DFT results

Within GFN1-xTB (tight binding), ordered InP0.2As0.8 (space group I-4) (remark: without LO-TO splitting) is found to have an ω_max(Γ) of 326 cm⁻¹.
Ga1 In2 Sb3 (space group Imm2) (+3.6% axial strain along [100] at fixed cross-section) was studied in DFT (PBEsol) (remark: doubtful), where its strain energy equals 9.465 meV/atom.
Within PBE+D3(BJ), rocksalt BaTe (space group Fm-3m) (-4.5% axial strain along [111] at fixed cross-section) is found to have a strain energy of 12.90 meV/atom and a uniaxial stress (tension positive) of -2.108 GPa.
Within MACE-MPA-0 (machine-learned potential), O8 Ti3 V1 (space group C2/m) ((100)-plane biaxial strain: +1.5%) is found to have a strain energy of 4.346 meV/atom and a mean in-plane stress σ∥ (positive = tensile) of 4.376 GPa.
Within DFT (PBEsol), N2 Sc1 Y1 (space group P4/mmm) (remark: without LO-TO splitting) is found to have an ω_max(Γ) of 527 cm⁻¹.
Within WC, Co1 Mn1 Ni1 Pt1 (space group Pmmm) is found to have a net spin moment of 1.09 μB/atom.
Within PET-OMat-S+D3(BJ) (machine-learned potential), Hg2SSe (space group P3m1) is found to have a volume of 27.7 A^3/atom.
Within RPBE, MgSiNSb (space group P3m1) (+1% uniaxial strain along [0001]) is found to have a theoretical direct band gap of 0.148 eV.
Within GLLB-SC, ScGe2SbTe5 (space group P3m1) (-0.75% biaxial strain in the (0001) plane) is found to have a conduction-band effective mass of 0.54 m_e.
Within DFT (PBEsol), B2 Ga4 N3 Sb3 (space group Cm) is found to have a N(E) within ~0.4 eV of EF of 0.274 states/eV per atom.
Within r²SCAN+rVV10, C3 Ge2 Pb1 Si4 (space group R3m) (under 4 GPa) is found to have a N(E) within ~0.2 eV of EF of 0.148 states/eV per atom.
A nanosheet of Bi1 Se4 Ta1 (in-plane uniaxial ε = -0.5%, ⊥ shortest lattice translation) was studied in DFT (PBE), where its N(E) within ~0.2 eV of EF equals 0.308 states/eV per atom, its strain energy equals 0.224 meV/atom and its uniaxial stress (tension positive) equals -0.271 N/m.
In3Ga2AlP6 (space group C2) was studied in PET-OMat-S (machine-learned potential), where its volume equals 23.5 A^3/atom.
Within PET-OMat-S (machine-learned potential), Ni3 Sb2 Sn2 (space group C2/m) is found to have a volume of 18.5 A^3/atom.
Li2 Nb4 O11 (space group C2/m) (under 9 GPa) was studied in rev-vdW-DF2 (remark: doubtful), where its conduction-band effective mass equals 1.10 m_e.
Within r2SCAN meta-GGA, a nanosheet of Mo1 S1 Se1 (isotropic in-plane strain of -1.5%) is found to have a strain energy of 7.337 meV/atom and a mean normal membrane stress (tension positive) of -2.518 N/m.
Within DFT (PBE), GeMo3C3Sn (space group P3m1) is found to have a N(E) within ~0.2 eV of EF of 0.518 states/eV per atom.
wurtzite AlAs was studied in DFT (PBEsol), where its density equals 3.685 g cm⁻³, its average nearest-neighbor distance equals 2.459 Å, its cell length a equals 4.011 Å, its c lattice constant equals 6.593 Å and its average distance from the As site to its 4 nearest neighbors equals 2.462 Å. Experimentally, AlAs (zincblende, F-43m) has a density of 3.76 g/cm³.
Within HSE06@PBE, Ga2SeS (space group P3m1) is found to have a theoretical direct band gap of 1.750 eV.
Within AM05, Al1 C1 Cr1 Nb1 (space group P-6m2) ((11-20)-plane biaxial strain: +0.8%) is found to have a N(E) within ~0.2 eV of EF of 0.685 states/eV per atom.
Br1 Mg2 P1 (space group R3m) was studied in SevenNet-l3i5+D3(BJ) (machine-learned potential), where its Hill shear modulus equals 9.75 GPa, its VRH Young's modulus equals 27.23 GPa, its C11 equals 74.04 GPa, its C12 equals 50.60 GPa, its C13 equals 22.79 GPa and its C33 equals 61.47 GPa.
Within DFT (PBE), Au2 Ba1 Mn1 (space group P4/mmm) is found to have a N(E) within ~0.2 eV of EF of 0.659 states/eV per atom, an average vF of 4.830 10⁵ m/s, an electron spin polarization in an energy window around EF of -42.97 % and a largest atomic spin magnetic moment of 3.872 μ_B.
Within optB88-vdW, Mo1 P1 (space group P-6m2) (+1.6% axial strain along [0001] at fixed cross-section) is found to have a N(E) within ~0.2 eV of EF of 0.413 states/eV per atom, an average vF of 5.912 10⁵ m/s, a strain energy of 5.582 meV/atom and a uniaxial stress (tension positive) of 7.210 GPa.
Within LAK, Al1 Bi1 O3 (space group R3m) (remark: doubtful: it includes the strain energy of another functional's geometry) is found to have a ΔEf of -2.31 eV/atom.
Within DFT (PBE), Al1 Ga1 In1 N3 (space group Imm2) (remark: without LO-TO splitting) is found to have an ω_max(Γ) of 668 cm⁻¹.
Within DFT (PBEsol), wurtzite AlSb (space group P63mc) ((0001)-plane biaxial strain: -1.5%) is found to have an out-of-plane strain normal to (0001) of 0.769 %.
Within r2SCAN meta-GGA, Au1 Pt1 (space group P-6m2) (+1% axial strain along [0001] at fixed cross-section) is found to have a N(E) within ~0.2 eV of EF of 0.463 states/eV per atom, an average vF of 8.041 10⁵ m/s, a strain energy of 1.401 meV/atom and a uniaxial stress (tension positive) of 2.487 GPa.
Hf1 O8 Ti2 W1 (space group Pmmm) was studied in HSE06 hybrid DFT, where its theoretical electronic band gap equals 0.00 eV.
La1 O6 Sn2 Ta1 (space group C2/m) was studied in DFT (PBEsol), where its average distance from the Sn site to its 4 nearest neighbors equals 2.327 Å.
As1 In4 P1 Sb2 (space group Pm) (ε_[100] = -2%, uniaxial) was studied in PET-OMAD-S (machine-learned potential), where its volume equals 30.3 A^3/atom.
Within PBE+D3(BJ), B1 In1 N1 Sb1 (space group P3m1) is found to have a minimum optical phonon frequency ω_min at the Γ point (imaginary modes negative) of 65.96 cm⁻¹.
Within r2SCAN meta-GGA, Cd5SeTe4 (space group I-4) is found to have a conduction-band effective mass of 0.09 m_e.